Calculations on rhombohedral CaUO4 with DFT (PBEsol) yield a cell volume per atom of 13 Å3/atom.
With DD-RSH-CAM, we obtain for cubic calcium zirconate a computed direct gap E_g,dir of 6.880 eV.
With HISS, we obtain for CrTi4N4 in I4/m (+3.6% biaxial strain in the (001) plane) a magnetic moment of 0.3 μB/atom.
Calculations on NiPdPt2Co2 in P4mm with PBEsol+DMFT yield a largest lasting magnetic moment of any d shell in the paramagnetic regime of 1.570 μB, a largest unscreened (instantaneous) d-shell local moment of 1.888 μB and a quasiparticle mass enhancement 1/Z of 3.238.
Calculations on Fe3Co13 in Amm2 with r2SCAN meta-GGA yield an average DOS within approximately ±0.4 eV of the Fermi level of 0.676 states/eV per atom, a spin polarization around the Fermi energy of -64.42 % and a largest atomic spin magnetic moment of 2.798 μB.
With r2SCAN meta-GGA, we obtain for Sn4Au2Pd in R-3m a theoretical density of 10.04 g/cm3, an average distance from each atom to its closest neighbor of 2.770 Å, a lattice constant a of 4.438 Å, a unit-cell edge length c of 28.36 Å and a mean Au-site bond distance (CN = 8) of 2.876 Å.
With PBEsol+SOC, we obtain for Bi2Sc2Rb2Te in I4/mmm an average DOS within approximately ±0.2 eV of the Fermi level of 0.311 states/eV per atom.
With GFN1-xTB (tight binding), we obtain for Al3Ga2InP6 in P3m1 a cell volume per atom of 22 Å3/atom.